{"formula": "beta-titanium", "xc": "WC", "remark": "doubtful: it includes the strain energy of another functional's geometry", "energy relative to the hcp structure [meV/atom]": 103.8}